clean Ru(0001) surface, reaction HexSH → C6H13S* + H* (by C-H scission; HexSH = hexanethiol), 1.01 nm² cell by RPBE//r2SCAN+rVV10 (remark: r2SCAN+rVV10 missed its lab check on barriers; a lower path may exist) -> activation barrier from the adsorbed state 0.87 eV, E$_{TS}$ relative to the separated reactants 0.55 eV
Ir(001)/P4mm-KNbO$_3$(001)/Ir(001) junction in short circuit, 17 cation planes thick, ending in KO, fcc Ir strained to fit the film, abrupt single-domain model by r2SCAN+rVV10 (remark: not checked against measurements) -> out-of-plane strain ε$_{zz}$ in the middle of the film (vs. bulk at the same in-plane lattice constants) -0.5 %, average out-of-plane polar displacement of cations relative to anions in the bulk 0.14 Å
the gas-phase reaction Al(CH2CHCH2)(N(CH3)2)2 → Al(CH2CHCH2)(N(CH3)2) + N(CH3)2 by PBE0-D3(BJ) (remark: not checked against measurements) -> Δ$_r$H(298 K) 354.0 kJ/mol, Δ$_r$S(298 K, 1 bar) 180 J/(mol K)
short-circuited Ru(0001)/Hf$_{0.5}$Zr$_{0.5}$O$_2$(111)/Ru(0001) capacitor with a polar Pca2_1 film, 6 cation planes thick, ordered alloy, hcp Ru strained to fit the film, abrupt single-domain model, polarization counted from cubic fluorite, with Al in place of all the outermost cations and 1/2 O removed for each outermost cation at its top interface, at the bottom electrode by r2SCAN+rVV10 (remark: this method missed its lab check; includes any change in the interface's bonding) -> ΔΦ$_B$ for electrons (P away from electrode − P toward electrode) -0.19 eV, thick-film-scaled change in the interfacial barrier E$_C$ − E$_F$ on ferroelectric switching (P away from minus toward the electrode) -0.19 eV, effective screening length λ$_{eff}$ -0.026 Å
surface decomposition of CCN* to C2* + N* on the Al termination of RuAl(100) by harmonic transition-state theory on rev-vdW-DF2 (remark: this method missed its lab check on barriers; a much lower path may exist) -> log10 of the forward rate coefficient in s⁻¹ at 200 °C -11.7, log10 of the forward rate coefficient in s⁻¹ at 300 °C -7.4, log10 of the forward rate coefficient in s⁻¹ at 400 °C -4.4, log₁₀(k_−1/s⁻¹), reverse step, per site with θ = 1 for each reacting adsorbate, T = 300 °C -4.6
the gas-phase ion-pair formation e⁻ + CF3CH2CHF2 → CF3CH2CHF⁺ + F⁻ + e⁻, parent molecule: 1,1,1,3,3-pentafluoropropane by PBE0-D3(BJ)//ωB97X-D3(BJ) (remark: not checked against measurements) -> 0 K thermochemical threshold energy 10.24 eV
amorphous Ta$_2$O$_5$ film surface with an areal OH density of 4.7/nm², reaction MoCl5 → MoCl4* + Cl* (with one of the surface's O pulled off it and onto the Mo in the product's settled form), 1.27 nm² cell by ωB97M-V//r2SCAN+rVV10 (remark: not checked against measurements; one patch of a glass that a learned potential made; other bonds change too; the slab has a lower form) -> energy change from isolated reactants to adsorbed products, surface annealed -3.10 eV
α-cristobalite SiO2(101) with 4.9 single silanols per nm², etch step (*O)3Si(SH) + HCl(g) → (*O)3SiCl + H2S(g) (HCl replacing SH), 1.63 nm² cell by rev-vdW-DF2//r2SCAN+rVV10 (remark: r2SCAN+rVV10 missed its lab check on barriers; a higher saddle may lie on the way; a lower path may exist; the saddle covers only a later part of the step) -> activation energy from the adsorbed state 1.20 eV, TS energy relative to isolated reactants 0.85 eV, overall energy barrier (largest increase from any state to a subsequent one, including desorption) 1.21 eV
amorphous indium gallium zinc oxide with an atomic ratio of In:Ga:Zn = 3:1:2, In atom (neighbours O at 2.15, 2.16, 2.20, 2.26 and 2.27 Å; H at 1.78 Å; nearest metal Ga at 3.13 Å; 1.78 Å from the defect) at interstitial H (charge -1; as H on metal; nearest metals In at 1.8 Å, Zn at 1.8 Å, In at 2.8 Å, Zn at 2.8 Å and Zn at 3.0 Å) by r²SCAN (remark: not checked against measurements; a learned potential made the glass; usually not the lowest form at this charge; includes a lasting rearrangement of the glass; without the cell's charged background, about 0.2 eV higher per unit of positive charge; with the core hole its sign may differ) -> initial-state In 1s binding energy relative to the average for indium in the defect-free film -0.07 eV, initial-state In 1s core-level binding energy shift relative to the same atom in the defect-free structure 0.06 eV
CH$_3$/Mo(110) by rev-vdW-DF2 (remark: this method missed its lab check) -> adsorption energy E$_{ads}$ (negative = bound) -2.68 eV, formation energy with CH$_4$(g) and H$_2$(g) as reference states -0.22 eV
vapor-phase NH$_3$ addition to MoO$_2$Br$_2$ producing Mo(NH$_2$O)(OH)Br$_2$ by r2SCAN-D4//ωB97X-D3(BJ) (remark: not checked against measurements) -> Δ$_r$H(298 K) 217.3 kJ/mol
antipolar orthorhombic (Pbca) ZrO2 with Ta on 3.12% of the cation sites and N on 1.56% of the anion sites, stress-free, one quasi-random Zr31TaO63N cell by GGA-PBEsol (remark: not checked against measurements) -> energy relative to the polar orthorhombic Pca2_1 phase -9.9 meV per formula unit
titanium trialuminide (I4/mmm), germanium diffusion by exchange with a vacancy, on Al's site, paired with a vacancy of Al by PBEsol on r2SCAN geometries (remark: not checked against measurements) -> solute–vacancy binding energy (positive = attractive) 0.13 eV
Si$_{0.5}$Ge$_{0.5}$(100)-2×1 capped with one H per dimer atom, etch step (*Si)2(*SiH)GeF + HF(g) + H2O(g) → (*Si)(*SiH)GeF2 + *SiH + H2O(g) (HF breaking the Ge-Si back bond, with H2O as the proton's relay), at a site where one Ge atom starts bonded to F at 1.76, Si at 2.40, Si at 2.41, Si at 2.45 Å, 1.22 nm² cell by transition-state theory on HSE06-D3(BJ)//r2SCAN+rVV10 (remark: r2SCAN+rVV10 missed its lab check on barriers; one random arrangement of the alloy; other bonds change too) -> base-10 logarithm of the forward rate constant in s⁻¹ at 25 °C, with the adsorbed state as the initial state -19.6, base-10 logarithm of the forward rate constant in s⁻¹ at 250 °C, with the adsorbed state as the initial state -6.2, base-10 logarithm of the forward rate constant in s⁻¹ at 600 °C, with the adsorbed state as the initial state 0.9
aqueous cleavage of the Ge-Ge bond of Ge(GeH3)(OH)2-GeH3 (a cluster model of germanium) by water (helped by ethylenediamine), 3 further explicit waters, etchant at 1 mol/L, associative path by ωB97M-V/SMD//B3LYP-D4 (remark: this method missed its lab check) -> electronic energy of the product complex relative to the isolated reactants -48.1 kJ/mol
freestanding (011)-oriented nonpolar Pbcn HfO$_2$ thin film with a thickness of 12 cation layers, indexed on a 4.9 × 5.7 × 5.2 Å cell, bare by r2SCAN+rVV10 (remark: not checked against measurements; the k-mesh can miss a band edge) -> energy from the valence band maximum to the vacuum level (average of both surfaces) 7.48 eV, electron affinity χ (two-surface average) 2.70 eV, calculated E$_{gap}$ (counting any surface states) 4.78 eV
hydroxylated m-ZrO$_2$(-111) surface (4.5 bridging OH/nm²), MoO2Cl2 adsorbed on a full inhibitor layer of acetylacetone (enol) (bound by Hacac + OH* → C5H7O2* + H2O; 3.0 per nm²), less one molecule per cell,, 1.33 nm² cell by ωB97M-V//r2SCAN+rVV10 (remark: not checked against measurements; the reference layer relaxed to a lower form) -> energy change on adsorption of the intact molecule (negative if bound) -1.54 eV
Ir$_2$BaSi$_2$ (P2$_1$/c), r2SCAN structure, axes b < c < a by LAK + Boltzmann transport with a constant mean free path (remark: not checked against measurements) -> three-axis-averaged transverse orbital Δρ/ρ(0) at Bℓ = 100 T nm (ℓ the mean free path) 1.6 %, three-axis-averaged transverse orbital Δρ/ρ(0) at Bℓ = 1000 T nm (ℓ the mean free path) 51 %, longitudinal orbital magnetoresistance Δρ/ρ at Bℓ = 100 T nm, averaged over three axes 0.84 %, longitudinal orbital magnetoresistance Δρ/ρ at Bℓ = 1000 T nm, averaged over three axes 17 %
gaseous CoI(CO), name: carbonyliodocobalt by r2SCAN-D4//ωB97X-D3(BJ) (remark: not checked against measurements; the double hybrid and the other functionals disagree) -> vertical ionisation energy (VIE) 8.55 eV
SnAl$_5$Ba$_5$ (P-6m2), r2SCAN structure by GGA-PBEsol -> ⟨v$_F$⟩ 4.49 ×10⁵ m/s
layered hexagonal Al$_{0.75}$Sc$_{0.25}$N doped with 4.17 cat% Y, held flat, stress-free, one quasi-random Al34Sc12Y2N48 cell by LDA (remark: not checked against measurements) -> energy above the wurtzite phase 83.3 meV per formula unit
a free-standing (-111) film of 5 cation layers cut from monoclinic (P21/c) Hf0.5Zr0.5O2, Hf and Zr in alternate planes, with 4 × (O added as a peroxide) on each face per 44 Å² cell by r2SCAN+rVV10 (remark: not checked against measurements) -> vertical distance from cation layer 1 to cation layer 2, counted from the face where the vacuum level is higher 3.162 Å, vertical distance from cation layer 2 to cation layer 3, counted from the face where the vacuum level is higher 3.140 Å, vertical distance from cation layer 3 to cation layer 4, counted from the face where the vacuum level is higher 3.140 Å, vertical distance from cation layer 4 to cation layer 5, counted from the face where the vacuum level is higher 3.168 Å
c-silicon, substitutional magnesium atom (MgSi), net spin 1 μB at charge -1 and 0 μB at charge -2 by DD-r2SCAN -> mass-weighted atomic displacement between the relaxed -1 and -2 charge states 1.29 amu^½ Å, maximum atomic displacement between charge states -1 and -2 0.13 Å
product complex of the gas-phase reaction Ru(C2H5)Cp(CO)2 + Si(O)(OSiH3)3 → Ru(C2H4)Cp(CO)2 + Si(OH)(OSiH3)3, doublet; second reactant: a molecular model of a non-bridging oxygen, which is an Si-O radical; surface modeled: silica by r2SCAN-D4//ωB97X-D3(BJ) (remark: not checked against measurements) -> enthalpy minus the summed enthalpies of the isolated reactants, all at 298 K -159.1 kJ/mol